Computed values

CdSnSiO5 (C2/c), neutral Cd vacancy, 48-atom cell by r2SCAN+rVV10 => total magnetic moment per cell 2 μB, largest atomic spin magnetic moment 0.815 μB
ZnLiPdBa (R3m, No. 160) by DFT (r2SCAN) => cell length a 4.501 angstrom, cell parameter along the c axis 16.74 angstrom, density ρ 5.363 g/cc, average nearest-neighbor distance 2.738 angstrom, average bond length from Li to its 6 closest atoms 2.685 angstrom
WMoBaO6 (P312, No. 149) by DFT (PBEsol) (remark: doubtful: the cell and its end members may not have kept one structure) => BaW2O6–BaMo2O6 mixing energy (C2/m endmembers as reference) 66.85 meV per atom
MgC2 (magnesium acetylide) (P4_2/mnm, No. 136), (110) slab, 11.1 Å film by HISS => E_vac − E_CBM 3.3 eV
RuSc4Mg3(110) (P4/mmm, No. 123), 6.8 Å film by hybrid DFT (HSE06) => E_vac − EF 3.4 eV
AlCu3Ag2(110) (P2/m, No. 10), 9.4 Å film by DFT (PBEsol) => specific surface energy 1.3 J/m^2
SrZn4Si3 (P4/mmm), Ba substituting for Sr, 1 in 4 by DFT (r2SCAN) => cell length a 4.361 angstrom, cell parameter along the c axis 7.693 angstrom, mean distance between the dopant and its 16 nearest neighbours 3.330 angstrom, ΔV/V (per-atom volumes) 1.167 %
Pt2Ag2Ta (Cm, No. 8) by SevenNet-0 (machine-learned potential) => volume 17 Å³ per atom
VSiO3, thin film exposing the (001) face, about 10 Å thick (on the ordered crystal's own axes), with S for the outermost O by PBEsol+DMFT => largest screened d-shell local moment in the paramagnetic phase 2.952 μB, maximum instantaneous local moment of a d shell 3.015 μB
Al3InP2Sb2(11-20) (R3m, No. 160), 4.2 Å film by N12-SX => calculated VBM–CBM gap 2.4 eV
Ti2ZrScP2 (I4mm, No. 107) by hybrid DFT (HSE06) => calculated VBM–CBM gap 0.0 eV
Sc3CP(110) (Cmcm, No. 63), 10.0 Å film by AM05 => E_vac − EF 2.5 eV
ZnRb2AsH (P2_1/m, No. 11) by DFT (PBEsol) => isotropic shear modulus μ (Hill approximation) 10.60 GPa, Young's modulus E in the Hill approximation 26.93 GPa, Poisson's ratio (Voigt–Reuss–Hill average) 0.270, longitudinal sound velocity vl (polycrystalline) 3.000 km s⁻¹, S-wave velocity of the polycrystalline material 1.683 km s⁻¹
InAuY (P31m, No. 157), neutral Au-on-Y antisite defect (AuY), 27-atom cell, from the pure elements by DFT (r2SCAN) => formation energy E_f 2.6 eV
In4Ga4P3As5 (P3m1), neutral Ga interstitial, 48-atom cell, from the pure elements by r2SCAN+D3(BJ)-ATM => formation energy E_f 2.3 eV
In2GeSiO7 (Cm, No. 8), neutral Ge-site vacancy (VGe), 44-atom cell by DFT (r2SCAN) => total magnetic moment per cell 4 μB, largest atomic spin magnetic moment 0.958 μB
Pd2B(010) (Pnnm, No. 58), 7.6 Å film by r2SCAN+SOC (remark: doubtful) => N(E) within ~0.2 eV of EF 0.295 states/eV per atom
Co7Hf4Ge6 (Im-3m, No. 229), W on the Co site (WCo) (6-fold site), 1 in 14 by DFT (r2SCAN) => N(E) within ~0.4 eV of EF 0.441 states/eV per atom
Cu3Zr5 (P4/mmm, No. 123), neutral O interstitial (O_i), 32-atom cell, Zr-rich by DFT (PBEsol) (remark: doubtful: a label or description may not fit the structure that was computed) => formation energy E_f -4.6 eV
WGe2 (tungsten digermanide) (I4/mmm, No. 139), Ru on the W site (RuW), 1 in 9 by DFT (PBEsol) => substitution energy E_sub 0.0 eV
Zn4Au2Mg3 (C2/m, No. 12), Hg on the Zn site (HgZn) (next to 2 Au, 6 Mg and 2 Zn), 1 in 16 by HSE12s => N(E) within ~0.4 eV of EF 0.276 states/eV per atom
MgBeGe2P3Sb (P1) by r2SCAN+rVV10 => E_f -0.2 eV atom⁻¹
FeMnSc2CGe2(010) (Cm, No. 8), 3.7 Å film by hybrid DFT (HSE06) => calculated VBM–CBM gap 0.0 eV
Sc3SiSe2 (Immm), (010) surface, 10.8 Å film by hybrid DFT (HSE06) => N(E) within ~0.2 eV of EF 0.239 states/eV per atom